Calculated properties

At the r2SCAN ΔSCF on r2SCAN+rVV10 geometries level, an N atom (bonded to 2 C and Ge, and to Cu of the surface) of intact adsorbed Ge(NMe2)4 on clean (111) surface of copper (surface coverage 1.14 nm⁻²) (remark: not checked against measurements; the hole is probably overscreened in this small cell) shows a core-level N 1s binding-energy shift (relative to N bonded to 2 C and Ge in gaseous Ge(NMe2)4, after adding the adsorbate-free surface's work function) of 0.61 eV and a final-state (screening) part of the N 1s shift (relative to N bonded to 2 C and Ge in gaseous Ge(NMe2)4, after adding the adsorbate-free surface's work function) of -2.14 eV.
At the PBEsol ΔSCF on r2SCAN+rVV10 geometries level, an N atom (bonded to 2 H and N, and to Hf of the surface; donating an H bond to F; one of 2 alike) of intact adsorbed N2H4 on surface-fluorinated monoclinic HfO$_{2}$(001) bearing 7.6 bridging fluorine atoms per square nanometer (surface coverage 0.95 nm⁻²) (remark: not checked against measurements; one of several forms of this termination; the surface is metastable, as it has a lower form) shows a core-level N 1s binding-energy shift (relative to N bonded to 2 H and N in gaseous N2H4) of 1.06 eV.
At the r2SCAN ΔSCF on r2SCAN+rVV10 geometries level, an N atom (in NO; bonded to O, and to C of the surface) of reacted NO (turned into CH3NO (with CH3 from the slab, on Si)) on amorphous SiO2 with 4.1 Si-CH3 per nm² (coverage 0.69 per nm²) (remark: not checked against measurements; one small patch, and a learned potential made the glass; other products may be lower; less sure, as electrons probably drifted into a level that the hole pulls down; about the mean of a spin-split line) shows a core-level N 1s binding-energy shift (relative to N bonded to 3 H in gaseous NH3) of 0.39 eV and a final-state (screening) part of the N 1s shift (relative to N bonded to 3 H in gaseous NH3) of -1.87 eV.
At the PBEsol ΔSCF on r2SCAN+rVV10 geometries level, an N atom (bonded to 2 C and Zr, and to Si of the surface; one of 2 alike) of intact adsorbed Zr(NMe2)4 on bare (010) surface of NiSi (space group Pnma, b < a and b < c) (surface coverage 0.44 nm⁻²) (remark: not checked against measurements; the thin slab distorts; the surface is metastable, as it has a lower form; partly dissociated, with a bond stretched by over 18%) shows a core-level N 1s binding-energy shift (relative to N bonded to 2 C and Zr in gaseous Zr(NMe2)4, after adding the adsorbate-free surface's work function) of 0.87 eV.
According to r2SCAN ΔSCF, a nearest-neighbor Ge$_{Al}$–V$_{N}$ pair in wurtzite aluminium nitride (charge -2, atom: N with 3 Al at 1.87 to 1.88 Å and 1 Ge at 2.34 Å, 1.8 Å from the defect) (remark: such values missed their lab check) has a core-level N 1s binding-energy shift (relative to the perfect crystal) of -1.64 eV, an initial-state part of the N 1s shift (relative to the perfect crystal) of -0.94 eV and a final-state (screening) part of the N 1s shift (relative to the perfect crystal) of -0.70 eV.
At the PBEsol ΔSCF on r2SCAN geometries level, a nearest-neighbor N$_{O}$–H$_{i}$ pair in hafnon (hafnium(IV) silicate) (charge +2, atom: N with 1 H at 1.03 Å, 1 O at 1.51 Å, 1 Si at 1.83 Å and 1 Hf at 2.20 Å, part of the defect) (remark: such values missed their lab check; less sure, as charge may have moved towards the hole) shows a core-level N 1s binding-energy shift (relative to N on O's site at charge -1) of 6.26 eV.
At the HSE06 ΔSCF level, an N atom (bonded to 2 Al at 1.76 to 1.83 Å and 1 Ga at 1.89 Å; 2.8 Å from the defect's centre; 1.2 Å into the Al0.25Ga0.75N from the interface at the N face (000-1) of Al0.25Ga0.75N) at an N vacancy (charge +3; 3.3 Å into the Al0.25Ga0.75N from the interface at the N face (000-1) of Al0.25Ga0.75N) in a stack of Si$_{3}$N$_{4}$/Al$_{0.25}$Ga$_{0.75}$N structure with polar interfaces (remark: atoms' shifts narrowly missed their lab check; one small model of the interface; not converged with the cell's size) shows a core-level N 1s binding-energy shift (relative to the same atom without the defect) of -0.64 eV.
According to r2SCAN ΔSCF on r2SCAN+rVV10 geometries, an N atom (in a molecule with no bond to the surface; bonded to H, C and N) of intact adsorbed benzotriazole on H/Ru(0001) (1 ML, fcc hollow) (surface coverage 0.99 nm⁻²) (remark: not checked against measurements; a charge-transfer final state, so the main line may lie higher) has a core-level N 1s binding-energy shift (relative to N bonded to H, C and N in gaseous benzotriazole, after adding the adsorbate-free surface's work function) of -1.24 eV and a final-state (screening) part of the N 1s shift (relative to N bonded to H, C and N in gaseous benzotriazole, after adding the adsorbate-free surface's work function) of -1.64 eV.
At the r2SCAN ΔSCF on r2SCAN+rVV10 geometries level, an N atom (bonded to C and Ta) of intact adsorbed Ta(NtBu)(NEt2)3 on bare β-Si3N4(0001) (coverage 0.67 per nm²) (remark: not checked against measurements; the surface is metastable, as it has a lower form) shows a core-level N 1s binding-energy shift (relative to N bonded to C and Ta in gaseous Ta(NtBu)(NEt2)3) of 1.48 eV, an initial-state part of the N 1s shift (relative to N bonded to C and Ta in gaseous Ta(NtBu)(NEt2)3) of 2.42 eV and a final-state (screening) part of the N 1s shift (relative to N bonded to C and Ta in gaseous Ta(NtBu)(NEt2)3) of -0.94 eV.
According to PBEsol ΔSCF on r2SCAN geometries, a vacancy of B next to interstitial H in h-BN (P63/mmc) (at the measured lattice, charge -2, atom: N with 2 B at 1.38 Å, 1.5 Å from the defect) (remark: such values missed their lab check) has a core-level N 1s binding-energy shift (relative to the perfect crystal) of -4.30 eV.
According to r2SCAN ΔSCF on r2SCAN+rVV10 geometries, an N atom (bonded to 3 H, and to Ga of the surface) of intact adsorbed NH3 on pristine In$_{0.5}$Ga$_{0.5}$As (110) facet (surface coverage 0.69 nm⁻²) (remark: not checked against measurements; the alloy is an ordered stand-in) has a core-level N 1s binding-energy shift (relative to N bonded to 3 H in gaseous NH3) of -0.20 eV, an initial-state part of the N 1s shift (relative to N bonded to 3 H in gaseous NH3) of 2.78 eV and a final-state (screening) part of the N 1s shift (relative to N bonded to 3 H in gaseous NH3) of -2.98 eV.
At the PBEsol ΔSCF on r2SCAN+rVV10 geometries level, an N atom (bonded to 3 C and Al) of intact adsorbed AlH3(NMe3) on Ir(111) with one fcc-bound O atom per four top-layer Ir atoms (2×2 periodicity) (surface coverage 0.98 nm⁻²) (remark: not checked against measurements; at best metastable, as a reacted form is lower) shows a core-level N 1s binding-energy shift (relative to N bonded to 3 C and Al in gaseous AlH3(NMe3), after adding the adsorbate-free surface's work function) of -1.48 eV.
According to r2SCAN ΔSCF on HSE06 geometries, an N atom (bonded to 3 Ga at 1.87 to 1.90 Å; 2.0 Å from the defect's centre; 4.1 Å into the GaN from the interface at the Ga face (0001) of GaN) at a Ga vacancy (charge +3; 3.4 Å into the GaN from the interface at the Ga face (0001) of GaN) in a stack of Al2O3 on GaN(0001) (remark: atoms' shifts narrowly missed their lab check; one small model of the interface; the glass has partly ordered; includes a wider rearrangement of the stack; atoms move off their sites) has a core-level N 1s binding-energy shift (relative to the mean line inside the GaN without the defect) of -0.67 eV.
According to r2SCAN ΔSCF on r2SCAN+rVV10 geometries, an N atom (in C2H7GaNO; bonded to 2 C and Ga, and to Ga of the surface) of the adsorbed product of the step O-Ga(NMe2)2* + H2O → O-Ga(NMe2)(OH)* + HNMe2 (earlier: Ga(NMe2)3 monomer binds at O-H and loses NMe2 as HNMe2) on a-InGaZnO$_{4}$ with OH coverage of 6.9 nm⁻² (surface coverage 0.86 nm⁻²) (remark: not checked against measurements; one small patch, and a learned potential made the glass; the surface is metastable, as it has a lower form; the product may have lower forms) has a core-level N 1s binding-energy shift (relative to N bonded to 2 C and Ga in gaseous Ga(NMe2)3) of 0.48 eV, an initial-state part of the N 1s shift (relative to N bonded to 2 C and Ga in gaseous Ga(NMe2)3) of 1.49 eV and a final-state (screening) part of the N 1s shift (relative to N bonded to 2 C and Ga in gaseous Ga(NMe2)3) of -1.01 eV.
At the PBEsol ΔSCF on HSE06 geometries level, an N atom (bonded to 4 Ga at 1.93 to 1.97 Å; 3.2 Å from the defect's centre; 3.6 Å into the GaN from the interface at the N face (000-1) of GaN) at an N vacancy (charge +1; 3.6 Å into the GaN from the interface at the N face (000-1) of GaN) in a stack of pseudomorphic Al$_{0.25}$Ga$_{0.75}$N layer on a GaN(0001) substrate (remark: atoms' shifts narrowly missed their lab check; one small model of the interface; the alloy is an ordered stand-in) shows a core-level N 1s binding-energy shift (relative to the mean line inside the GaN without the defect) of 0.34 eV, an initial-state part of the N 1s shift (relative to the mean line inside the GaN without the defect) of 0.43 eV and a final-state (screening) part of the N 1s shift (relative to the mean line inside the GaN without the defect) of -0.09 eV.
According to r2SCAN ΔSCF on r2SCAN+rVV10 geometries, an N atom (in C8H20N2OTa; bonded to C and Ta; accepting an H bond from O) of the adsorbed product of the step O-Ta(NtBu)(NEt2)2* + H2O → O-Ta(NtBu)(NEt2)(OH)* + HNEt2 (earlier: Ta(NtBu)(NEt2)3 binds at O-H and loses NEt2 as HNEt2) on hydroxylated hexagonal La$_{2}$O$_{3}$(0001) (10.0 OH/nm²) (surface coverage 0.83 nm⁻²) (remark: not checked against measurements; one of several forms of this termination; the surface is metastable, as it has a lower form; the product may have lower forms; a little less sure, as it converged slowly) has a core-level N 1s binding-energy shift (relative to N bonded to C and Ta in gaseous Ta(NtBu)(NEt2)3) of -1.70 eV and a final-state (screening) part of the N 1s shift (relative to N bonded to C and Ta in gaseous Ta(NtBu)(NEt2)3) of -0.78 eV.
At the HSE06 ΔSCF on r2SCAN+rVV10 geometries level, an N atom (bonded to 2 C and Ga; accepting an H bond from O; one of 3 alike) of intact adsorbed Ga(NMe2)3 on (0001)-oriented α-Al$_{2}$O$_{3}$ with its surface hydroxylated to 15.3 bridging OH per nm² (surface coverage 0.73 nm⁻²) (remark: not checked against measurements) shows a core-level N 1s binding-energy shift (relative to N bonded to 2 C and Ga in gaseous Ga(NMe2)3) of -1.26 eV.
At the PBEsol ΔSCF on r2SCAN+rVV10 geometries level, an N atom (bonded to H, N and C; donating an H bond to O) of intact adsorbed benzotriazole on clean (101) face of TiO$_{2}$ in the anatase structure (surface coverage 0.86 nm⁻²) (remark: not checked against measurements) shows a core-level N 1s binding-energy shift (relative to N bonded to H, C and N in gaseous benzotriazole) of -0.74 eV.
At the r2SCAN ΔSCF level, Ag$_{i}$ in wurtzite gallium mononitride (charge +1, atom: N with 3 Ga at 1.87 to 1.95 Å and 1 Ag at 2.06 Å, 2.1 Å from the defect) (remark: such values missed their lab check) shows a core-level N 1s binding-energy shift (relative to the perfect crystal) of -0.49 eV, an initial-state part of the N 1s shift (relative to the perfect crystal) of -0.32 eV and a final-state (screening) part of the N 1s shift (relative to the perfect crystal) of -0.17 eV.
At the r2SCAN ΔSCF on r2SCAN+rVV10 geometries level, an N atom (in N2, which has no bond to the surface; bonded to N; accepting an H bond from O; one of 2 alike) of reacted N2O (split into N2 (with no bond to the surface) and O (on Ge)) on germanium (100) surface (2×1) whose dimers each carry one hydrogen atom and one OH group, with all the groups on the same side of the row (surface coverage 0.78 nm⁻²) (remark: not checked against measurements; other products may be lower; less sure, as electrons probably drifted into a level that the hole pulls down; a charge-transfer final state, so the main line may lie higher) shows a core-level N 1s binding-energy shift (relative to N bonded to N in gaseous N2O) of -2.37 eV and a final-state (screening) part of the N 1s shift (relative to N bonded to N in gaseous N2O) of -2.72 eV.
According to HSE06 ΔSCF on r2SCAN+rVV10 geometries, an N atom (in a molecule with no bond to the surface; bonded to 2 H and C; accepting an H bond from O, donating an H bond to O) of intact adsorbed BuNH2 on silicon (100) surface (2×1) whose dimers each carry one hydrogen atom and one OH group, with all the groups on the same side of the row (surface coverage 0.85 nm⁻²) (remark: not checked against measurements; the surface is metastable, as it has a lower form) has a core-level N 1s binding-energy shift (relative to N bonded to 2 H and C in gaseous BuNH2) of -1.11 eV.
According to PBEsol ΔSCF on r2SCAN+rVV10 geometries, an N atom (in C2H6N; bonded to 2 C, and to 2 Ti of the surface) of reacted SiMe2(NMe2)2 (split into C4H10NSi (on Ti), 2 × H (on Ti) and C2H6N (on Ti)) on bare Ti(0001) (coverage 0.84 per nm²) (remark: not checked against measurements; other products may be lower) has a core-level N 1s binding-energy shift (relative to N bonded to 2 C and Si in gaseous SiMe2(NMe2)2, after adding the adsorbate-free surface's work function) of -0.59 eV.
According to r2SCAN ΔSCF on HSE06 geometries, an N atom (bonded to 3 Si at 1.68 to 1.77 Å; bonded to the added Si; 6.5 Å into the amorphous Si3N4 from the other interface) at interstitial Si (charge 0; 6.6 Å into the amorphous Si3N4 from the interface) in a stack of SiO2 on Si3N4 (remark: atoms' shifts narrowly missed their lab check; one small model of the interface; includes a wider rearrangement of the stack; a bond of the stack has broken; not converged with the cell's size) has a core-level N 1s binding-energy shift (relative to the mean line inside the amorphous Si3N4 without the defect) of -0.61 eV.
At the r2SCAN ΔSCF on r2SCAN+rVV10 geometries level, an N atom (in C4H13HfN2O; bonded to 2 C and Hf, and to Zr of the surface) of the adsorbed product of the step O-Hf(NMe2)3* + H2O → O-Hf(NMe2)2(OH)* + HNMe2 (earlier: Hf(NMe2)4 binds at O-H and loses NMe2 as HNMe2) on hydroxylated m-ZrO$_{2}$(-111) at a bridging OH coverage of 4.5 nm⁻² (surface coverage 0.75 nm⁻²) (remark: not checked against measurements; the product may have lower forms) shows a core-level N 1s binding-energy shift (relative to N bonded to 2 C and Hf in gaseous Hf(NMe2)4) of -0.31 eV, an initial-state part of the N 1s shift (relative to N bonded to 2 C and Hf in gaseous Hf(NMe2)4) of 0.74 eV and a final-state (screening) part of the N 1s shift (relative to N bonded to 2 C and Hf in gaseous Hf(NMe2)4) of -1.05 eV.